Computed values

monoclinic TlPuO(AsO4) (C2/c)
functional: r²SCAN shifted to the HSE06 gap
RI (long-wavelength limit): 1.99
ε_inf: 3.94
optical constant n at 589 nm: 2.06
long-wavelength birefringence: 0.248
optical birefringence at 589 nm: 0.337
Vd: 15

cubic ZrVF6 (Fm-3m)
functional: r²SCAN+U shifted to the HSE06 gap
RI (long-wavelength limit): 1.52
ε_inf: 2.32
optical constant n at 589 nm: 1.58
Vd: 9.8
direct absorption edge (α = 1 μm⁻¹): 3.50 eV
computed onset–gap separation (E_onset − E_gap): 0.17 eV

tetragonal Ba2Ca2Sb2Se (I4/mmm)
functional: r²SCAN+rVV10 shifted to the HSE06 gap
RI (long-wavelength limit): 2.93
ε_inf: 8.56
optical constant n at 589 nm: 3.74
long-wavelength birefringence: 0.152
optical birefringence at 589 nm: 0.125
direct absorption edge (α = 1 μm⁻¹): 1.12 eV

CeThO4 (P4/mmm)
functional: r²SCAN shifted to the HSE06 gap
RI (long-wavelength limit): 2.23
ε_inf: 4.99
optical constant n at 589 nm: 2.33
long-wavelength birefringence: 0.002
optical birefringence at 589 nm: 0.003
Vd: 16

YInCl4 (C2/c)
functional: r²SCAN+rVV10 shifted to the HSE06 gap
RI (long-wavelength limit): 1.92
ε_inf: 3.69
optical constant n at 589 nm: 1.98
long-wavelength birefringence: 0.046
optical birefringence at 589 nm: 0.052
Vd: 21

orthorhombic strontium aluminate (SrAl2O4) (Pnma)
functional: r²SCAN shifted to the HSE06 gap
RI (long-wavelength limit): 1.80
ε_inf: 3.22
optical constant n at 589 nm: 1.81
long-wavelength birefringence: 0.015
optical birefringence at 589 nm: 0.016
Vd: 72
expt.: SrAl2O4 (P21): refractive index 1.649 (at 589 nm, least principal value)

orthorhombic Tl2CaO4 (Cmcm)
functional: r²SCAN shifted to the HSE06 gap
RI (long-wavelength limit): 2.34
ε_inf: 5.49
optical constant n at 589 nm: 2.65
long-wavelength birefringence: 0.080
optical birefringence at 589 nm: 0.233
direct absorption edge (α = 1 μm⁻¹): 2.01 eV

orthorhombic iron tetraphosphide (FeP4) (C2221)
functional: r²SCAN shifted to the HSE06 gap
RI (long-wavelength limit): 3.80
ε_inf: 14.5
optical constant n at 589 nm: 4.36
long-wavelength birefringence: 0.133
optical birefringence at 589 nm: 0.342
direct absorption edge (α = 1 μm⁻¹): 2.24 eV

monoclinic Rb3CeBi2Se6 (C2/m)
functional: r²SCAN+rVV10 shifted to the HSE06 gap
RI (long-wavelength limit): 2.41
ε_inf: 5.81
optical constant n at 589 nm: 2.54
long-wavelength birefringence: 0.174
optical birefringence at 589 nm: 0.215
direct absorption edge (α = 1 μm⁻¹): 4.24 eV

monoclinic Co3Mn3Sn2O16 (Cm)
functional: r²SCAN+U shifted to the HSE06 gap
RI (long-wavelength limit): 2.50
ε_inf: 6.23
optical constant n at 589 nm: 2.71
long-wavelength birefringence: 0.236
optical birefringence at 589 nm: 0.312
direct absorption edge (α = 1 μm⁻¹): 2.74 eV

triclinic C14H18F4I2N2S2 (P-1)
functional: r²SCAN+rVV10 shifted to the HSE06 gap
RI (long-wavelength limit): 1.81
ε_inf: 3.27
optical constant n at 589 nm: 1.85
long-wavelength birefringence: 0.314
optical birefringence at 589 nm: 0.365
Vd: 26

tetragonal SrPdTe (I41md)
functional: r²SCAN+rVV10 shifted to the HSE06 gap
RI (long-wavelength limit): 3.19
ε_inf: 10.2
optical constant n at 589 nm: 4.06
long-wavelength birefringence: 0.319
optical birefringence at 589 nm: 0.755
direct absorption edge (α = 1 μm⁻¹): 1.30 eV

Sr5Cr3O12F (P21)
functional: r²SCAN+U shifted to the HSE06 gap
RI (long-wavelength limit): 1.88
ε_inf: 3.53
optical constant n at 589 nm: 1.97
long-wavelength birefringence: 0.016
optical birefringence at 589 nm: 0.029
direct absorption edge (α = 1 μm⁻¹): 2.34 eV

monoclinic C5H4AgF3N2O3S (C2/c)
functional: r²SCAN+rVV10 shifted to the HSE06 gap
RI (long-wavelength limit): 1.67
ε_inf: 2.79
optical constant n at 589 nm: 1.70
long-wavelength birefringence: 0.174
optical birefringence at 589 nm: 0.194
Vd: 30

monoclinic CeYCl5 (P21/m)
functional: r²SCAN+U shifted to the HSE06 gap
RI (long-wavelength limit): 2.19
ε_inf: 4.80
optical constant n at 589 nm: 1.91
long-wavelength birefringence: 0.495
optical birefringence at 589 nm: 0.554
direct absorption edge (α = 1 μm⁻¹): 1.42 eV

monoclinic Ba2Ni3Fe8Sb2O22 (C2/m)
functional: r²SCAN+U shifted to the HSE06 gap
RI (long-wavelength limit): 2.15
ε_inf: 4.64
optical constant n at 589 nm: 2.28
long-wavelength birefringence: 0.069
optical birefringence at 589 nm: 0.072
direct absorption edge (α = 1 μm⁻¹): 2.78 eV

monoclinic LiBaNpO5 (C2/c)
functional: r²SCAN shifted to the HSE06 gap+SOC
RI (long-wavelength limit): 1.98
ε_inf: 3.93
optical constant n at 589 nm: 2.06
long-wavelength birefringence: 0.074
optical birefringence at 589 nm: 0.061
direct absorption edge (α = 1 μm⁻¹): 2.89 eV

NiFe2Br6Cl2 (P-3)
functional: r²SCAN+U+rVV10 shifted to the HSE06 gap
RI (long-wavelength limit): 2.03
ε_inf: 4.12
optical constant n at 589 nm: 2.19
long-wavelength birefringence: 0.005
optical birefringence at 589 nm: 0.012
Vd: 6.2

monoclinic K3La2BiS6 (C2/m)
functional: r²SCAN+rVV10 shifted to the HSE06 gap
RI (long-wavelength limit): 2.31
ε_inf: 5.34
optical constant n at 589 nm: 2.45
long-wavelength birefringence: 0.156
optical birefringence at 589 nm: 0.200
Vd: 12

monoclinic Sr4BiPI2 (P2/m)
functional: r²SCAN shifted to the HSE06 gap+SOC
RI (long-wavelength limit): 2.46
ε_inf: 6.04
optical constant n at 589 nm: 2.75
long-wavelength birefringence: 0.047
optical birefringence at 589 nm: 0.243
direct absorption edge (α = 1 μm⁻¹): 1.46 eV

cubic Fr2NaLaBr6 (Fm-3m)
functional: r²SCAN+rVV10 shifted to the HSE06 gap
RI (long-wavelength limit): 1.75
ε_inf: 3.08
optical constant n at 589 nm: 1.79
Vd: 34
direct absorption edge (α = 1 μm⁻¹): 5.54 eV
computed onset–gap separation (E_onset − E_gap): 0.08 eV

C12H9ClN2O4 (P-1)
functional: r²SCAN+rVV10 shifted to the HSE06 gap
RI (long-wavelength limit): 1.96
ε_inf: 3.83
optical constant n at 589 nm: 2.23
long-wavelength birefringence: 0.809
optical birefringence at 589 nm: 1.185
direct absorption edge (α = 1 μm⁻¹): 2.18 eV

rhombohedral NaAg2PuCl6 (R-3)
functional: r²SCAN+rVV10 shifted to the HSE06 gap
RI (long-wavelength limit): 1.76
ε_inf: 3.09
optical constant n at 589 nm: 1.78
long-wavelength birefringence: 0.029
optical birefringence at 589 nm: 0.033
Vd: 43

orthorhombic SrPtO3 (Cmcm)
functional: r²SCAN shifted to the HSE06 gap
RI (long-wavelength limit): 2.41
ε_inf: 5.79
optical constant n at 589 nm: 2.53
long-wavelength birefringence: 0.272
optical birefringence at 589 nm: 0.358
Vd: 13

NaLuP2S6 (P-1)
functional: r²SCAN shifted to the HSE06 gap
RI (long-wavelength limit): 2.30
ε_inf: 5.29
optical constant n at 589 nm: 2.40
long-wavelength birefringence: 0.210
optical birefringence at 589 nm: 0.234
Vd: 18

NaV5Br12 (P1)
functional: r²SCAN+U+rVV10 shifted to the HSE06 gap
RI (long-wavelength limit): 2.03
ε_inf: 4.11
optical constant n at 589 nm: 1.91
long-wavelength birefringence: 0.144
optical birefringence at 589 nm: 0.092
direct absorption edge (α = 1 μm⁻¹): 1.40 eV

monoclinic Ag7NbS6 (Pc)
functional: r²SCAN shifted to the HSE06 gap
RI (long-wavelength limit): 2.77
ε_inf: 7.65
optical constant n at 589 nm: 3.19
long-wavelength birefringence: 0.039
optical birefringence at 589 nm: 0.055
direct absorption edge (α = 1 μm⁻¹): 2.15 eV

monoclinic RhGeTe (P21)
functional: r²SCAN shifted to the HSE06 gap
RI (long-wavelength limit): 5.13
ε_inf: 26.3
optical constant n at 589 nm: 4.74
long-wavelength birefringence: 0.155
optical birefringence at 589 nm: 0.035
direct absorption edge (α = 1 μm⁻¹): 0.60 eV

hexagonal WMoSe3S (P-6m2)
functional: r²SCAN shifted to the HSE06 gap+SOC
RI (long-wavelength limit): 3.52
ε_inf: 12.4
optical constant n at 589 nm: 4.37
long-wavelength birefringence: 0.747
optical birefringence at 589 nm: 1.499
direct absorption edge (α = 1 μm⁻¹): 1.64 eV

monoclinic CsTlMgBr4 (P21/m)
functional: r²SCAN+rVV10 shifted to the HSE06 gap
RI (long-wavelength limit): 1.85
ε_inf: 3.41
optical constant n at 589 nm: 1.89
long-wavelength birefringence: 0.056
optical birefringence at 589 nm: 0.064
Vd: 25

orthorhombic cesium tellurate (Cs2TeO4) (Pnma)
functional: r²SCAN shifted to the HSE06 gap
RI (long-wavelength limit): 1.67
ε_inf: 2.79
optical constant n at 589 nm: 1.70
long-wavelength birefringence: 0.021
optical birefringence at 589 nm: 0.023
Vd: 39

trigonal NaAcOsO6 (P312)
functional: r²SCAN shifted to the HSE06 gap
RI (long-wavelength limit): 2.44
ε_inf: 5.97
optical constant n at 589 nm: 2.80
long-wavelength birefringence: 0.073
optical birefringence at 589 nm: 0.166
direct absorption edge (α = 1 μm⁻¹): 2.42 eV